Simulation summary

Y2Au4InGa3 [P-4m2] by r2SCAN => reflectivity for light of wavelength 450 nm 47 %, reflectivity for light of wavelength 550 nm 51 %, reflectivity for light of wavelength 633 nm 57 %, reflectivity for light of wavelength 650 nm 60 %
In1 Ru1 Y3 [Fmmm] by r2SCAN => reflectivity for light of wavelength 450 nm 51 %, reflectivity for light of wavelength 550 nm 52 %, reflectivity for light of wavelength 633 nm 53 %, reflectivity for light of wavelength 650 nm 54 %